Computed values

Task: estimate the r²SCAN + spin-orbit coupling result for Y2MnO4(AsO4) in I-4m2.
Answer: MAE/V 0.047 MJ/m³ and magnetocrystalline anisotropy (MCA) 0.046 meV per magnetic atom

Task: estimate the r²SCAN + spin-orbit coupling result for mobile electrons in WSe2 in No. 186 (remark: The undoped crystal's own electrons and holes change the coefficient by 10 μV/K or more up to 10¹⁸ per cm³ at 900 K, and the second set's often at heavier doping and lower temperature too. Those values hang on the gap, and on giving electrons and holes the same relaxation time. r2SCAN usually makes a gap too narrow. HSE06 gives these bands a gap of 1.46 eV).
Answer: maximum PF/τ at 300 K with a Seebeck coefficient of at least 100 μV/K in magnitude 14 ×10¹⁰ W/(m K² s)